{"compound": "pristine W(110)", "system": "reaction [C4H9S]* + MoO2(acac)2 → acac* + [C4H9S]MoO2(acac) (MoO2(acac)2 = bis(acetylacetonato)dioxomolybdenum) at a full inhibitor layer of butanethiol (bound by BuSH → C4H9S* + ½ H2; 6.1 per nm²), less one molecule per cell,, 1.48 nm² surface unit cell, gas-phase pressure of 10 Pa", "method": "transition-state theory on optB88-vdW//r²SCAN+rVV10", "remark": "not checked against measurements; from a constrained structure, not a true saddle; its electronic state is in doubt; the final products' energy is unknown; the reference layer relaxed to a lower form; with estimated vibrations", "log₁₀ of the net reaction rate per surface site (s⁻¹) at 150 °C, side reactions ignored": -40.5, "log₁₀ of the net reaction rate per surface site (s⁻¹) at 250 °C, side reactions ignored": -33.9, "log₁₀ of the net reaction rate per surface site (s⁻¹) at 350 °C, side reactions ignored": -29.4}
{"compound": "pristine Co(0001)", "system": "reaction [C3H9O3Si]* + HfCl4 → Cl* + [C3H9O3Si]HfCl3* at a full inhibitor layer of trimethoxy(propyl)silane (bound by Si(nPr)(OMe)3 → SiC6H15O3* + ½ H2; 1.4 per nm²), less one molecule per cell,, 1.47 nm² surface unit cell, gas-phase pressure of 10 Pa", "method": "transition-state theory on r²SCAN+rVV10", "remark": "not checked against measurements; a higher saddle may lie on the way; from a constrained structure, not a true saddle; with estimated vibrations", "log₁₀ of the net reaction rate per surface site (s⁻¹) at 150 °C, side reactions ignored": 4.2, "log₁₀ of the net reaction rate per surface site (s⁻¹) at 250 °C, side reactions ignored": 4.1, "log₁₀ of the net reaction rate per surface site (s⁻¹) at 350 °C, side reactions ignored": 4.0}
{"compound": "OH-terminated wurtzite ZnO(0001) with a bridging hydroxyl density of 5.6 nm⁻²", "system": "reaction Ru(tmm)(CO)3 → RuC7H6O3* (in which the surface's O-H bond parts; Ru(tmm)(CO)3 = tricarbonyl(trimethylenemethane)ruthenium) at a full inhibitor layer of (dimethylamino)trimethylsilane (bound by SiMe3(NMe2) + H* → SiC3H9* + C2H7N; 2.8 per nm²), less one molecule per cell,, 1.44 nm² surface unit cell, gas-phase pressure of 10 Pa", "method": "transition-state theory on r²SCAN+rVV10", "remark": "not checked against measurements; other bonds change too; the polar slab has an unscreened field; the product can fall back, so it assumes a further step that takes 1 s; with estimated vibrations", "log₁₀ of the net reaction rate per surface site (s⁻¹) at 150 °C, side reactions ignored": -1.8, "log₁₀ of the net reaction rate per surface site (s⁻¹) at 250 °C, side reactions ignored": -4.3, "log₁₀ of the net reaction rate per surface site (s⁻¹) at 350 °C, side reactions ignored": -6.1}
{"compound": "β-Si3N4(0001) with 6.0 OH and 6.0 NH per nm², carrying the product of Mo(cht)(CO)3 → Mo(cht)(CO)2* + CO", "system": "reaction Mo(cht)(CO)2* + H2 → Mo(cht)(CO)2(H2) (which leaves the surface), 1.50 nm² surface unit cell, gas-phase pressure of 10 Pa", "method": "transition-state theory on ωB97M-V//r²SCAN+rVV10", "remark": "not checked against measurements; the precursor's own reaction is doubtful; the slab has a lower form", "log₁₀ of the net reaction rate per surface site (s⁻¹) at 150 °C, side reactions ignored": -3.8, "log₁₀ of the net reaction rate per surface site (s⁻¹) at 250 °C, side reactions ignored": -2.3, "log₁₀ of the net reaction rate per surface site (s⁻¹) at 350 °C, side reactions ignored": -1.3, "log₁₀ of the net reaction rate per surface site (s⁻¹) at 450 °C, side reactions ignored": -0.6}
{"compound": "amorphous HfO2 with 6.7 OH per nm²", "system": "reaction [C4H9S]* + LaCp3 → C5H5* + [C4H9S]La(C5H5)2* (LaCp3 = tris(cyclopentadienyl)lanthanum) at a full inhibitor layer of butanethiol (bound by BuSH + OH* → C4H9S* + H2O; 3.3 per nm²), 1.19 nm² cell, gas at 10 Pa", "method": "transition-state theory on HSE06-D3(BJ)//r²SCAN+rVV10", "remark": "not checked against measurements; an unconfirmed saddle; in the adsorbed product the ligand only bridges to the surface; one patch of a glass that a learned potential made; the product can fall back, so it assumes a further step that takes 1 s; with estimated vibrations", "log₁₀ of the net reaction rate per surface site (s⁻¹) at 150 °C, side reactions ignored": -8.8, "log₁₀ of the net reaction rate per surface site (s⁻¹) at 250 °C, side reactions ignored": -9.9, "log₁₀ of the net reaction rate per surface site (s⁻¹) at 350 °C, side reactions ignored": -10.8}
{"compound": "pristine Ru(0001)", "system": "reaction Rh(acac)3 → C15H20O6Rh* + H* (by C-H scission; Rh(acac)3 = tris(acetylacetonato)rhodium) at a full inhibitor layer of aniline (bound by aniline → C6H6N* + ½ H2; 1.9 per nm²), 1.57 nm² surface unit cell, gas-phase pressure of 10 Pa", "method": "transition-state theory on optB88-vdW//r²SCAN+rVV10", "remark": "not checked against measurements; assumes that the H is carried off; with estimated vibrations", "log₁₀ of the net reaction rate per surface site (s⁻¹) at 150 °C, side reactions ignored": -0.8, "log₁₀ of the net reaction rate per surface site (s⁻¹) at 250 °C, side reactions ignored": -1.8, "log₁₀ of the net reaction rate per surface site (s⁻¹) at 350 °C, side reactions ignored": -2.4}
{"compound": "amorphous SiO2 surface with an OH density of 4.1 nm⁻²", "system": "reaction C4H7O2* + H2O → nPrCOOH + OH* at a full inhibitor layer of butanoic acid (bound by nPrCOOH + OH* → C4H7O2* + H2O; 3.4 per nm²), 1.45 nm² surface unit cell, gas-phase pressure of 10 Pa", "method": "transition-state theory on ωB97M-V//r²SCAN+rVV10", "remark": "r2SCAN+rVV10 missed its lab check on layers' densities and losses; a higher saddle may lie on the way; one patch of a glass that a learned potential made; the loss may only thin the layer; the slab has a lower form", "log₁₀ of the net reaction rate per surface site (s⁻¹) at 150 °C, side reactions ignored": -5.6, "log₁₀ of the net reaction rate per surface site (s⁻¹) at 250 °C, side reactions ignored": -4.5, "log₁₀ of the net reaction rate per surface site (s⁻¹) at 350 °C, side reactions ignored": -3.7, "log₁₀ of the net reaction rate per surface site (s⁻¹) at 450 °C, side reactions ignored": -3.1}
{"compound": "TiN(111), with a full layer of O in the places of the next N, and H on one O in three", "system": "reaction O-H* + Ru(PhEt)(Et-chd) → O-Ru(PhEt)(Et-chd·H)* (Ru(PhEt)(Et-chd) = (1-ethyl-1,4-cyclohexadiene)(ethylbenzene)ruthenium), 0.93 nm² cell, gas at 10 Pa", "method": "transition-state theory on rev-vdW-DF2//r²SCAN+rVV10", "remark": "this method missed its lab check on sticking probabilities; a higher saddle may lie on the way; crowded by its periodic images; the product can fall back, so it assumes a further step that takes 1 s; with estimated vibrations", "log₁₀ of the net reaction rate per surface site (s⁻¹) at 150 °C, side reactions ignored": -15.0, "log₁₀ of the net reaction rate per surface site (s⁻¹) at 250 °C, side reactions ignored": -15.4, "log₁₀ of the net reaction rate per surface site (s⁻¹) at 350 °C, side reactions ignored": -15.7, "log₁₀ of the net reaction rate per surface site (s⁻¹) at 450 °C, side reactions ignored": -15.9}
{"compound": "bare Mo(110)", "system": "reaction C2H5* + H2 → C2H6 + H* at a full inhibitor layer of iodoethane (bound by EtI → C2H5* + I*; 2.6 per nm²), 1.54 nm² cell, gas at 10 Pa", "method": "transition-state theory on r²SCAN+rVV10", "remark": "this method missed its lab check on layers' densities and losses; a lower path may exist; the loss may only thin the layer; the saddle may be that of another motion", "log₁₀ of the net reaction rate per surface site (s⁻¹) at 150 °C, side reactions ignored": -4.1, "log₁₀ of the net reaction rate per surface site (s⁻¹) at 250 °C, side reactions ignored": -1.8, "log₁₀ of the net reaction rate per surface site (s⁻¹) at 350 °C, side reactions ignored": -1.0, "log₁₀ of the net reaction rate per surface site (s⁻¹) at 450 °C, side reactions ignored": -0.4}
{"compound": "pristine Cu(111)", "system": "reaction Mo(NtBu)2(NMe2)2 → C12H29MoN4* + H* (by C-H scission; Mo(NtBu)2(NMe2)2 = bis(tert-butylimido)bis(dimethylamido)molybdenum), 1.48 nm² surface unit cell, gas-phase pressure of 10 Pa", "method": "transition-state theory on r²SCAN+rVV10", "remark": "this method missed its lab check on sticking probabilities; assumes that the H is carried off", "log₁₀ of the net reaction rate per surface site (s⁻¹) at 150 °C, side reactions ignored": 2.1, "log₁₀ of the net reaction rate per surface site (s⁻¹) at 250 °C, side reactions ignored": 3.8, "log₁₀ of the net reaction rate per surface site (s⁻¹) at 350 °C, side reactions ignored": 2.8, "log₁₀ of the net reaction rate per surface site (s⁻¹) at 450 °C, side reactions ignored": 1.8}